ZrSi2 (Cmcm), (100) surface, C49 structure, axes c < a < b, 16.6 Å slab, relaxed in the 1×1 cell, a cut that shares one atomic plane's atoms between the two sides, with 1 Zr and 1 Si per cell outermost on one side and 1 Zr and 3 Si per cell on the other, on the side cut with 1 Zr and 3 Si per cell outermost, for the Si atom 0.99 Å below the outermost atom | DFT-r2SCAN (remark: r2SCAN probably overstates the clean faces' magnetism) | out-of-plane displacement Δz from the bulk site (positive outward) 1.13 Å | in-plane displacement from the bulk position 2.22 Å | partial charge from Bader analysis -0.12 e | shortest Si-Si interatomic distance 2.399 Å | magnetic moment on the atom 0.00 μ_B
Si(110) surface capped with one H per outermost atom and then modified by adding HCl at an areal density of 4.8 nm⁻², recoil ejection of H from the surface, single trajectory, H bonded to 1 surface Si atom and 0.81 Å lower than the highest atom, given 4.299 eV of kinetic energy along the outward normal, 1.25 nm² supercell, T = 0 K | r²SCAN molecular dynamics | potential energy gain after 1.92 fs 0.57 eV | potential energy gain after 4.11 fs 1.85 eV | potential energy gain after 6.99 fs 3.01 eV | potential energy gain after 11.06 fs 3.53 eV | potential energy gain after 18.39 fs 3.79 eV | potential energy gain after 25.87 fs 3.84 eV
Cu(111) (clean surface), O atom (bonded to C and Sn, and to Cu of the surface; one of 2 alike) of intact adsorbed Sn(OMe)4, adsorption density 1.14 nm⁻² | r²SCAN ΔSCF on r²SCAN+rVV10 geometries (remark: its lab check passed, but had no case like this; partly dissociated, with a bond stretched by over 18%) | O 1s binding energy (referenced to the Fermi level, calibrated to one measured line) 530.44 eV
gas-phase ion-pair formation e⁻ + Ti(OMe)4(SMe2) → Ti(OMe)4⁻ + Me2S⁺ + e⁻ | r²SCAN-D4//ωB97X-D3(BJ) (remark: not checked against measurements) | 0 K thermochemical threshold energy 8.67 eV
a shorted capacitor of wurtzite Al0.67Sc0.33N (0001) on Mo(110) and under Al(111), 8 cation planes thick, ordered alloy with zigzag chains of the rarer cation, bcc Mo and fcc Al strained to fit the film, abrupt single-domain model | LDA on r²SCAN+rVV10 geometries (remark: not checked against measurements; an electrode reconstructed; such voltages were far off in lab checks, mostly with the wrong sign) | built-in voltage Vbi (top minus bottom electron barrier, D = 0) -0.20 V
the gas-phase dissociative ionization e⁻ + TeCl(OtBu) → TeCl + OtBu⁺ (rearranged) + 2 e⁻ | B2GP-PLYP-D3(BJ)//ωB97X-D3(BJ) (remark: not checked against measurements) | 0 K thermochemical threshold energy 8.20 eV
isolated Sr atom on defective free-standing ML GaS (one V_S, upper face) | RPBE on r²SCAN+rVV10 geometries (remark: not checked against measurements) | permeation barrier through the sheet from the upper side, relative to the adsorption site where the atom lands 2.04 eV | bottom-to-top penetration barrier (Eb) from the as-landed adsorbed state 1.89 eV
amorphous ternary oxide containing gallium and zinc in a mole ratio of 5 to 1, H atom (neighbours Ga at 1.62 Å (which has 4 O); nearest O at 2.49 and 2.56 Å) at an O vacancy holding two H (charge 0; as two H on metals; the missing O was bonded to 3 Ga; nearest metals Ga at 1.7 Å, Ga at 1.9 Å, Ga at 2.0 Å, Ga at 3.2 Å and Zn at 3.2 Å) | HSE06 on r²SCAN geometries (remark: such values missed their lab check, which had only other elements; a learned potential made the glass; includes a lasting rearrangement of the glass) | NQCC C_Q for ²H 0.060 MHz | electric field gradient asymmetry parameter 0.24